When interstitial Zn near the interface of amorphous SiO₂ on amorphous InGaZnO₄ (model 2) (0.7 Å into the amorphous SiO2 from interface 1, bonded to 4 O at charge +2, bonded to 4 O at charge 0) is calculated with r²SCAN (remark: one site in one model; one charge is only metastable; includes a wider rearrangement of the stack; not converged with the cell's size; the same calculation in HSE06 missed its lab check), the thermodynamic transition level ε(+2/+1) relative to the valence band maximum of amorphous InGaZnO₄ is 1.74 eV. We ran HISS on substitutional nitrogen (N_O) with additional hydrogen near the a-Al₂O₃/a-InGaZnO₄ heterointerface (0.6 Å into the amorphous InGaZnO4 from interface 2) (remark: one site in one model; a metastable level in HSE06; the glass itself may hold the carrier; the passivant doesn't stay bonded at the defect; includes a wider rearrangement of the stack; an unsure charge correction; the same calculation in HSE06 missed its lab check) and found that its thermodynamic transition level ε(+4/+3) relative to the valence band maximum of amorphous InGaZnO₄ is 2.83 eV.